* Rb2TiCl4F2 (C2/m): r2SCAN+rVV10 average partial charge on rubidium by Bader partitioning 0.89 e, average partial charge on titanium by Bader partitioning 2.27 e, average partial charge on chlorine by Bader partitioning -0.66 e, average partial charge on fluorine by Bader partitioning -0.70 e
* BaMg<sub>2</sub>Pb<sub>2</sub> intermetallic (P4/nmm): DFT (r2SCAN) average partial charge on barium by Bader partitioning 1.23 e, average partial charge on magnesium by Bader partitioning 1.39 e, average partial charge on lead by Bader partitioning -2.01 e
* LaY<sub>2</sub>ScBi<sub>4</sub> intermetallic (P2/m): r2SCAN+rVV10 average partial charge on lanthanum by Bader partitioning 1.52 e, average partial charge on yttrium by Bader partitioning 1.69 e, average partial charge on scandium by Bader partitioning 1.58 e, average partial charge on bismuth by Bader partitioning -1.62 e
* iron gallium nitride (Fe<sub>19</sub>GaN<sub>5</sub>) (P4/m): DFT (r2SCAN) average partial charge on iron by Bader partitioning 0.41 e, average partial charge on gallium by Bader partitioning -0.06 e, average partial charge on nitrogen by Bader partitioning -1.55 e
* hafnium niobium telluride (HfNbTe<sub>4</sub>) (P-3m1): r2SCAN+rVV10 average partial charge on hafnium by Bader partitioning 1.76 e, average partial charge on niobium by Bader partitioning 1.27 e, average partial charge on tellurium by Bader partitioning -0.76 e
* Ti2NbC (R-3m): DFT (r2SCAN) average partial charge on titanium by Bader partitioning 1.39 e, average partial charge on niobium by Bader partitioning -0.76 e, average partial charge on carbon by Bader partitioning -2.01 e
* lithium indium bromide (LiInBr<sub>2</sub>) (Pnma): r2SCAN+rVV10 average partial charge on lithium by Bader partitioning 0.90 e, average partial charge on indium by Bader partitioning 0.72 e, average partial charge on bromine by Bader partitioning -0.81 e
* lanthanum gold zinc germanide (LaAuZn<sub>2</sub>Ge) (Imm2): DFT (r2SCAN) average partial charge on lanthanum by Bader partitioning 1.56 e, average partial charge on gold by Bader partitioning -0.97 e, average partial charge on zinc by Bader partitioning 0.01 e, average partial charge on germanium by Bader partitioning -0.60 e
* NiRu<sub>5</sub>Ga<sub>6</sub> intermetallic (Immm): DFT (r2SCAN) average partial charge on nickel by Bader partitioning -0.18 e, average partial charge on ruthenium by Bader partitioning -0.62 e, average partial charge on gallium by Bader partitioning 0.54 e
* BMgNNi (P4/nmm): DFT (r2SCAN) average partial charge on magnesium by Bader partitioning 1.74 e, average partial charge on nickel by Bader partitioning -0.18 e, average partial charge on boron by Bader partitioning 0.78 e, average partial charge on nitrogen by Bader partitioning -2.33 e
* scandium niobium germanide (ScNbGe) (I4/mmm): DFT (r2SCAN) average partial charge on scandium by Bader partitioning 1.50 e, average partial charge on niobium by Bader partitioning 0.34 e, average partial charge on germanium by Bader partitioning -1.84 e
* LiCe₂AgO₂Te₂ (P4̄m2): DFT (r2SCAN) average partial charge on lithium by Bader partitioning 0.88 e, average partial charge on silver by Bader partitioning -0.02 e, average partial charge on cerium by Bader partitioning 2.01 e, average partial charge on oxygen by Bader partitioning -1.34 e, average partial charge on tellurium by Bader partitioning -1.09 e
* Y<sub>3</sub>Co<sub>2</sub>Pd intermetallic (P4/mmm): DFT (r2SCAN) average partial charge on yttrium by Bader partitioning 1.49 e, average partial charge on cobalt by Bader partitioning -1.46 e, average partial charge on palladium by Bader partitioning -1.56 e
* lanthanum platinum germanide (La<sub>3</sub>PtGe<sub>3</sub>) (C2/m): DFT (r2SCAN) average partial charge on lanthanum by Bader partitioning 1.42 e, average partial charge on platinum by Bader partitioning -1.35 e, average partial charge on germanium by Bader partitioning -0.96 e
* manganese iron selenide (Mn<sub>2</sub>FeSe<sub>4</sub>) (C2/m): DFT (r2SCAN) average partial charge on manganese by Bader partitioning 1.16 e, average partial charge on iron by Bader partitioning 1.07 e, average partial charge on selenium by Bader partitioning -0.85 e
* La3Mg2Al (P-3m1): DFT (r2SCAN) average partial charge on lanthanum by Bader partitioning 0.81 e, average partial charge on magnesium by Bader partitioning -0.36 e, average partial charge on aluminum by Bader partitioning -1.71 e